Simulation summary

| Compound | Symmetry | System | experiment | Method | Result |
|---|---|---|---|---|---|
| hexagonal Mo3ZrTe6I2 | P63/mmc | - | - | r2SCAN+rVV10 | theoretical density 7.14 g/cm3; decomposition energy ΔE_d (compound minus competing phases) 194 meV atom⁻¹; cohesive energy (E_coh) 3.85 eV per atom |
| orthorhombic VCu2RbSeS3 | Ama2 | (010) facet | - | r2SCAN | ionisation energy 4.11 eV |
| rhombohedral SnHfO3 | R-3 | - | - | HSE06 | calculated energy gap 3.64 eV |
| orthorhombic V3CaSb4 | Fmmm | - | - | PBEsol | modulus of rigidity 57 GPa; Young modulus 139 GPa |
| hexagonal Re2ZnN4 | P63/mmc | - | - | r2SCAN | ΔH_f -0.16 eV per atom |
| monoclinic IrNi40Te32 | Pm | - | - | r2SCAN | modulus of rigidity 31 GPa; Young modulus 78 GPa |
| rhombohedral CrAg3F6 | R-3c | - | - | PBE0 | calculated energy gap 4.05 eV |
| rhombohedral TlAsS2 | R-3 | - | TlAsS2 (lorandite, P21/c): band gap 1.8 eV, density 5.53 g/cm³ (specific gravity of mineral) | HSE06 | calculated E_g^dir 2.51 eV; calculated E_g (with SOC) 2.23 eV; theoretical density 4.62 g/cm3; decomposition energy ΔE_d (compound minus competing phases) 27 meV atom⁻¹ |